Computed values

| Compound | Symmetry | Case | Functional | Cell length a [Å] | Lattice parameter b [Å] | Lattice constant c [Å] | Theoretical density [g/cc] | Mean nearest-neighbour distance [Å] | Shortest Se–neighbor distance in the first coordination shell [Å] |
|---|---|---|---|---|---|---|---|---|---|
| monoclinic FrCsAu6Se4 | C2/m | +0.8% biaxial strain in the (010) plane | HSE06 | 16.30 | 6.380 | 11.63 | 7.307 | 2.691 | 2.439 |